DFT results

With optB88-vdW//r²SCAN+rVV10, we obtain for the reaction O-H* + Ru(EtCp)2 → O-Ru(EtCp)* + EtCpH (Ru(EtCp)2 = bis(ethylcyclopentadienyl)ruthenium) at a full inhibitor layer of bis(dimethylamino)dimethylsilane (bound by SiMe2(NMe2)2 + H* → SiC4H12N* + C2H7N; 2.0 per nm²), less one molecule per cell, on amorphous MoO3, OH coverage 4.1 nm⁻² (native MoOx model) (1.46 nm² cell) (remark: not checked against measurements; from a constrained structure, not a true saddle; one patch of a glass that a learned potential made) a transition-state energy (relative to the separated reactants) of 0.50 eV and a shift of the transition-state energy by the inhibitor (inhibited less uninhibited surface, each at its best site) of 0.86 eV.